DFT results

Mg₂CdZn₂O₅ [#5], neutral missing zinc atom (v_Zn), periodic cell with 30 atoms by r²SCAN -> mean outward NN displacement Δr around the defect 0.259 Å, maximum host-atom displacement 0.279 Å
Bi₂Sb₄Se₄Te₅ [#1], neutral missing tellurium atom (v_Te) (site 2 of 5), periodic cell with 30 atoms by r2SCAN+D3(BJ) -> mean outward NN displacement Δr around the defect -0.180 Å, maximum host-atom displacement 0.722 Å
Sr₂YRh₄Sb₃ [#115], neutral strontium on the rhodium site (Sr_Rh) (site 3 of 3), periodic cell with 30 atoms by r²SCAN -> mean outward NN displacement Δr around the defect 0.267 Å, maximum host-atom displacement 1.090 Å
MnNi3 [I4/mmm], neutral Mn-on-Ni antisite (site 2 of 2), 32-atom cell by r²SCAN (remark: not the ground state; doubtful: the run may have ended in a false, metastable or unconverged electronic or spin state) -> mean outward NN displacement Δr around the defect 0.033 Å, maximum host-atom displacement 0.092 Å
Li₂PtF₆ [#136], neutral missing platinum atom (v_Pt), periodic cell with 36 atoms by r²SCAN -> mean outward NN displacement Δr around the defect 0.287 Å, maximum host-atom displacement 0.321 Å
Ta₂W₂Mo₃P₇ [#156], neutral molybdenum on the phosphorus site (Mo_P) (site 4 of 7), periodic cell with 56 atoms by r²SCAN -> mean outward NN displacement Δr around the defect 0.113 Å, maximum host-atom displacement 0.255 Å
Zr₄RhGa [#97], neutral missing rhodium atom (v_Rh), periodic cell with 24 atoms by r²SCAN -> mean outward NN displacement Δr around the defect 0.006 Å, maximum host-atom displacement 0.030 Å
HfRhPdSn [#216], neutral missing tin atom (v_Sn), periodic cell with 32 atoms by r²SCAN -> mean outward NN displacement Δr around the defect -0.119 Å, maximum host-atom displacement 0.213 Å
Cd₄SnSe₅ [#12], neutral missing cadmium atom (v_Cd) (site 1 of 2), periodic cell with 30 atoms by r²SCAN -> mean outward NN displacement Δr around the defect 0.116 Å, maximum host-atom displacement 0.150 Å
WZnAl₂ [#119], neutral zinc on the aluminum site (Zn_Al) (site 2 of 2), periodic cell with 36 atoms by r²SCAN -> mean outward NN displacement Δr around the defect -0.015 Å, maximum host-atom displacement 0.066 Å
Y₅Rh₂Pd [#69], neutral palladium on the rhodium site (Pd_Rh), periodic cell with 32 atoms by r²SCAN -> mean outward NN displacement Δr around the defect 0.033 Å, maximum host-atom displacement 0.060 Å
ZrNbMo [#74], neutral niobium on the zirconium site (Nb_Zr), periodic cell with 36 atoms by r²SCAN -> mean outward NN displacement Δr around the defect -0.019 Å, maximum host-atom displacement 0.025 Å
Y₃PtGa₃ [#2], neutral missing gallium atom (v_Ga) (next to 1 Ga and 1 Pt), periodic cell with 28 atoms by r²SCAN -> mean outward NN displacement Δr around the defect 0.007 Å, maximum host-atom displacement 0.129 Å
Fe₃Pt₂Ni₃ [#99], neutral missing platinum atom (v_Pt) (next to 8 Fe and 4 Ni), periodic cell with 32 atoms by r²SCAN -> mean outward NN displacement Δr around the defect -0.051 Å, maximum host-atom displacement 0.093 Å
Si₆CGe₅ [#6], neutral missing germanium atom (v_Ge) (site 5 of 5), periodic cell with 24 atoms by r²SCAN -> mean outward NN displacement Δr around the defect -0.621 Å, maximum host-atom displacement 2.442 Å
MgYIr₄ [#216], neutral yttrium on the iridium site (Y_Ir), periodic cell with 24 atoms by r²SCAN -> mean outward NN displacement Δr around the defect 0.090 Å, maximum host-atom displacement 0.169 Å
Mg3Pt12Bi [P4/mmm], neutral Mg vacancy (site 2 of 2), 32-atom cell by r²SCAN -> mean outward NN displacement Δr around the defect -0.054 Å, maximum host-atom displacement 0.206 Å
Cu₄CrSe₄ [#121], neutral missing chromium atom (v_Cr), periodic cell with 36 atoms by r²SCAN -> mean outward NN displacement Δr around the defect 0.014 Å, maximum host-atom displacement 0.140 Å
Ta3V8Au [P3m1], neutral Ta vacancy (next to 4 Ta and 12 V), 36-atom cell by r²SCAN -> mean outward NN displacement Δr around the defect 0.031 Å, maximum host-atom displacement 0.088 Å
SrRh₂P₂ [#139], neutral missing strontium atom (v_Sr), periodic cell with 25 atoms by r²SCAN -> mean outward NN displacement Δr around the defect 0.014 Å, maximum host-atom displacement 0.171 Å
InGa₆Sb₇ [#1], neutral missing antimony atom (v_Sb) (site 3 of 7), periodic cell with 28 atoms by GGA-PBEsol -> mean outward NN displacement Δr around the defect -0.310 Å, maximum host-atom displacement 0.912 Å
Pb7Se5Te2 [C2/m], neutral Te vacancy, 42-atom cell by r²SCAN -> mean outward NN displacement Δr around the defect -0.148 Å, maximum host-atom displacement 0.381 Å
Pd₉Au₂Ag [#123], neutral missing gold atom (v_Au), periodic cell with 24 atoms by r²SCAN -> mean outward NN displacement Δr around the defect -0.051 Å, maximum host-atom displacement 0.083 Å
Ga₆AlAs₄Sb₃ [#8], neutral missing arsenic atom (v_As) (site 1 of 4), periodic cell with 42 atoms by r²SCAN -> mean outward NN displacement Δr around the defect -0.623 Å, maximum host-atom displacement 2.428 Å